DFT results

Formula, Space group, Theory, ν_VRH, Longitudinal acoustic velocity (polycrystalline average) [km s⁻¹], Polycrystalline shear wave velocity [km s⁻¹], Debye temperature Θ_D from the average sound velocity [K]
MgIn2ZnF6, Fm-3m, PET-MAD-S 1.6 (machine-learned potential), 0.319, 4.855, 2.504, 348.4
Ir3In, Pm-3m, HSE06 hybrid DFT, 0.354, 4.611, 2.189, 295.5